Cs4BiSb3N4 (Cm) / r2SCAN meta-GGA / average distance from Bi to its 3 nearest neighbors: 3.088 angstrom / average distance from Sb to its 3 nearest neighbors: 3.031 angstrom